Computed values

## amorphous InGaZnO4, O atom (bonded to 1 In, 1 Ga and 1 Zn; 3.37 Å from the defect) at interstitial H (charge +1; as a hydroxyl; nearest metals In at 2.3 Å, Ga at 2.4 Å, In at 2.5 Å, Ga at 2.6 Å and Ga at 2.9 Å)
r²SCAN results
remark: not checked against measurements; a learned potential made the glass; without the cell's charged background, about 0.2 eV higher per unit of positive charge; with the core hole its sign may differ
initial-state chemical shift of the O 1s binding energy from its mean in the defect-free film: 0.05 eV
ΔEB(O 1s, initial state) with respect to the same site in the defect-free cell: 0.05 eV

## GaN (wurtzite), Er content 33.3% of cation sites, no applied stress, one SQS realization with cell contents Ga32Er16N48
r2SCAN+rVV10 results
remark: the same calculation in HSE06 missed its lab check; 4f levels left out
theoretical band gap Eg (counting any defect levels): 2.31 eV

## gaseous ZrCl3(NCO), name: trichloro(isocyanato)zirconium
ωB97M-V//ωB97X-D3(BJ) results
proportion of N 2p character in the vertically ionised molecular orbital: 51 %
proportion of O 2p character in the vertically ionised molecular orbital: 28 %
proportion of Cl 3p character in the vertically ionised molecular orbital: 17 %
RMS radius of the vertically ionized orbital: 2.1 Å

## gas-phase dissociative ionization e⁻ + Zr(MeCp)Me(OMe) → Zr(MeCp)(OMe) + CH3⁺ + 2 e⁻
r2SCAN-D4//ωB97X-D3(BJ) results
remark: not checked against measurements
thermodynamic threshold energy at 0 K: 12.93 eV

## Ga0.75Sc0.25N (wurtzite), Al content 8.33% of cation sites, 0 GPa, one Ga32Sc12Al4N48 quasirandom supercell, spatially uniform +P to −P switching through P6_3/mmc
LDA results
c-axis spontaneous polarization, half the polarization change on switching: 123.2 μC/cm²

## rutile SnO2, point defect H_i, charge +1, Cs symmetry, local vibrational mode: the highest of 3, mainly a stretch of O-H
PBEsol at r2SCAN's lattice results
remark: rough, as the stretch pulls hard on its neighbours
harmonic wavenumber: 3029 cm⁻¹

## diamond cubic Si (Fd-3m), In on Si's site next to interstitial Co, in its lowest form at each charge
HSE06 results
ΔEf (q = 0) at a hydrostatic volume change ΔV/V0 = -1.5%: 136 meV
ΔEf (q = 0) at a hydrostatic volume change ΔV/V0 = +1.5%: -133 meV
strain-induced change in formation energy of the defect in charge state 0, most favourable orientation, (001) biaxial strain of -2%: 222 meV
strain-induced change in formation energy of the defect in charge state 0, most favourable orientation, (001) biaxial strain of +2%: -229 meV
change in defect formation energy at -1% strain under uniaxial stress along [110] for charge state 0, most favorable orientation: 39 meV
change in defect formation energy at +1% strain under uniaxial stress along [110] for charge state 0, most favorable orientation: -66 meV

## B atom transfer from adsorbed BBB to the Al-terminated Al3Ti(110) surface, leaving B2*
RPBE//rev-vdW-DF2 results
remark: the surface itself rearranges; the saddle has no imaginary mode on a rigid slab
Ea from the adsorbed reactant: 1.37 eV